wurtzite Al0.75Sc0.25N with Be on 6.25% of the cation sites and compensating vacancies on 2.08% of the N sites, stress-free, one quasi-random Al33Sc12Be3N47 cell
functional: DFT-PBEsol
longitudinal sound speed along c at open circuit: 8.97 km/s

reaction SiHFCl⁺(g) → SiHF(g) + Cl⁺(g)
functional: ωB97M-V//ωB97X-D3(BJ)
remark: not checked against measurements
dissociation energy at 0 K: 8.33 eV